Computed values

Within DD-PBE0 on HSE06 geometries, the Mg–Y complex (Mg_Al–Y_Al) in wurtzite AlN (charge +1, spin 1, about C1 symmetry, nucleus: Al with 4 N at 1.85 to 1.91 Å, 1.91 Å from the atom with the most spin) (remark: the isotropic part lacks core polarization) is found to have an a_iso(²⁷Al) of -13.4 MHz and a ²⁷Al dipolar hyperfine coupling b (A_∥ = a_iso + 2b) of 0.76 MHz.